Computed values

When a bilayer with BiClTe on top of molybdenum disulfide is calculated with HSE06 with r²SCAN's spin-orbit shift, the theoretical Eg(MoS2) is 2.07 eV and the theoretical Eg(BiClTe) is 1.54 eV.
When a bilayer with zirconium nitride bromide on top of molybdenum diselenide is calculated with HSE06 with r²SCAN's spin-orbit shift, the theoretical Eg(MoSe2) is 1.79 eV and the theoretical Eg(ZrNBr) is 2.58 eV.
When a bilayer with bismuth oxyiodide on top of In2Se3-tet is calculated with HSE06 with r²SCAN's spin-orbit shift, the theoretical Eg(In2Se3-tet) is 1.50 eV and the theoretical Eg(BiOI) is 2.01 eV.
We ran HSE06 with r²SCAN's spin-orbit shift on a bilayer with cadmium bromide on top of hafnium trisulfide and found that its theoretical Eg(HfS3) is 1.94 eV and its theoretical Eg(CdBr2) is 4.38 eV.
We ran HSE06 with r²SCAN's spin-orbit shift on a bilayer with yttrium oxyiodide on top of Mo0.5W0.5Te2 and found that its theoretical Eg(Mo0.5W0.5Te2) is 1.29 eV and its theoretical Eg(YOI) is 4.44 eV.
We ran HSE06 with r²SCAN's spin-orbit shift on a bilayer with ZnPS3 on top of molybdenum disulfide and found that its theoretical Eg(MoS2) is 2.07 eV and its theoretical Eg(ZnPS3) is 3.43 eV.
When a bilayer with WSTe on top of phosphorene is calculated with HSE06 with r²SCAN's spin-orbit shift, the theoretical Eg(phosphorene) is 1.55 eV and the theoretical Eg(WSTe) is 1.65 eV.
We ran HSE06 with r²SCAN's spin-orbit shift on SrFI on HfNI and found that its theoretical Eg(HfNI) is 1.37 eV and its theoretical Eg(SrFI) is 5.42 eV.